| compound | system | functional | remark | result |
|---|---|---|---|---|
| H_i in amorphous InGaZnO4 generated with a cooling rate of 270 K/ps | structure 3, 168 atoms per cell | DFT-HSE06 | a learned potential made the glass; the activation energy is too high, to judge by measurements | long-range migration enthalpy Em from the ground-state site, q = +1 1.60 eV |
| V_O in amorphous In-Ga-Zn-O (In:Ga:Zn = 3:2:1 at. ratio) | mean of the samples | DFT-r2SCAN | a learned potential made the glass; not checked against measurements | long-range migration enthalpy Em from the ground-state site, q = +2 1.25 eV |
| H_i in a-Ga-Zn-O (Ga:Zn = 2:1) | structure 3, 168 atoms per cell | DD-PBE0 | a learned potential made the glass; the activation energy is too high, to judge by measurements | long-range migration enthalpy Em from the ground-state site, q = +1 1.50 eV |
| V_O in amorphous In-Ga-Zn-O (In:Ga:Zn = 2:1:1 at. ratio) | structure 7, 171 atoms per cell | DFT-r2SCAN | a learned potential made the glass; not checked against measurements; corrected for the glass's own relaxation | long-range migration enthalpy Em from the ground-state site, q = +2 1.29 eV |
| V_O in a-Ga-Zn-O (Ga:Zn = 5:1) | structure 2, 174 atoms per cell | HSE06 (relaxed in HSE06) | a learned potential made the glass; not checked against measurements | long-range migration enthalpy Em from the ground-state site, q = +2 1.76 eV |
| V_O in amorphous In-Ga-Zn-O (In:Ga:Zn = 1:3:2 at. ratio) | structure 1, 168 atoms per cell | DFT-HSE06 | a learned potential made the glass; not checked against measurements; corrected for the glass's own relaxation | long-range migration enthalpy Em from the ground-state site, q = +2 1.71 eV |
| an O vacancy in amorphous In-Ga-Zn oxide (In:Ga:Zn = 2:1:2) | mean over samples | HSE06 (relaxed in HSE06) | a learned potential made the glass; not checked against measurements | long-range migration enthalpy Em from the ground-state site, q = +2 1.42 eV |
| an O vacancy in amorphous In-Ga-Zn oxide (In:Ga:Zn = 5:1:3) | 168-atom sample no. 1 | HSE06 (relaxed in HSE06) | a learned potential made the glass; not checked against measurements; a lower path may be missing | long-range migration enthalpy Em from the ground-state site, q = +2 1.23 eV |
| an O vacancy in amorphous In-Ga-Zn oxide (In:Ga:Zn = 10:1:1) | 177-atom sample no. 7 | DFT-r2SCAN | a learned potential made the glass; not checked against measurements; the highest saddle's energy is only estimated; corrected for the glass's own relaxation | long-range migration enthalpy Em from the ground-state site, q = +2 1.15 eV |
| V_O in amorphous In-Ga-Zn-O (In:Ga:Zn = 4:2:3 at. ratio) | structure 1, 168 atoms per cell | DFT-r2SCAN | a learned potential made the glass; not checked against measurements | long-range migration enthalpy Em from the ground-state site, q = +2 1.45 eV |
| interstitial hydrogen in amorphous Ga2O3 | structure 3, 180 atoms per cell | HSE06 (relaxed in HSE06) | a learned potential made the glass; the activation energy is too high, to judge by measurements | long-range migration enthalpy Em from the ground-state site, q = +1 1.33 eV |
| interstitial hydrogen in amorphous indium gallium zinc oxide (In:Ga:Zn = 2:2:1) | structure 8, 168 atoms per cell | DFT-r2SCAN | a learned potential made the glass; the activation energy is too high, to judge by measurements | long-range migration enthalpy Em from the ground-state site, q = +1 1.29 eV |
| V_O in amorphous In-Ga-Zn-O (In:Ga:Zn = 3:1:1 at. ratio) | structure 8, 168 atoms per cell | HSE06 (relaxed in HSE06) | a learned potential made the glass; not checked against measurements | long-range migration enthalpy Em from the ground-state site, q = +2 1.54 eV |
| interstitial H in amorphous Ga-Zn oxide (Ga:Zn = 1:2) | 156-atom sample no. 5 | HISS | a learned potential made the glass; the activation energy is too high, to judge by measurements | long-range migration enthalpy Em from the ground-state site, q = +1 1.51 eV |
| interstitial H in amorphous In-Ga-Zn oxide (In:Ga:Zn = 1:1:4) | 156-atom sample no. 5 | DFT-HSE06 | a learned potential made the glass; the activation energy is too high, to judge by measurements | long-range migration enthalpy Em from the ground-state site, q = +1 1.46 eV |
| V_O in a-In-Ga-O (In:Ga = 2:1) | structure 7, 180 atoms per cell | HISS | a learned potential made the glass; not checked against measurements; corrected for the glass's own relaxation | long-range migration enthalpy Em from the ground-state site, q = +2 1.80 eV |